crystal & space group & system & functional & result \\
\hline
TiSnS$_3$Te & P3m1 & - & RPA@r²SCAN & heat of formation -0.81 eV atom⁻¹ \\
HfZrSe$_2$Te$_2$ & P2/m & +1.5% uniaxial deformation along [100] & rev-vdW-DF2 & E$_{strained}$ − E$_{unstrained}$ 0.653 meV atom⁻¹; uniaxial tensile stress (negative in compression) 0.471 GPa \\
FeCo2Ga3 & P4/mmm & - & SevenNet-0 (machine-learned potential) & lowest zone-center optical phonon frequency (negative if imaginary) 105.3 cm-1 \\
MnNiS2 & R-3m & - & PET-OMat-S (machine-learned potential) & Hill shear modulus 25.86 GPa; VRH Young's modulus 71.17 GPa; single-crystal elastic constant C11 115.0 GPa; single-crystal elastic constant C12 39.26 GPa; single-crystal elastic constant C13 80.43 GPa; single-crystal elastic constant C33 399.1 GPa \\